Computed values

In2TeSe2 [I41md] by r2SCAN -> average volume per atom 35.3 Å^3/atom
La3Cu4Si4 [Immm] by r2SCAN -> net magnetization 0.00 μ_B/atom
URh2Sn [Pnma] by r2SCAN -> ΔHf -0.67 eV/atom
Cu8FeGa7O16 [P1] by HSEsol -> ΔHf -1.33 eV/atom